Compound	Symmetry	Case	Theory	Outward relaxation of surface S atoms relative to the slab center [Å]
WMoS4	P-3m1	(0001) surface, ending in S over W, S, S and Mo	r²SCAN+rVV10	0.00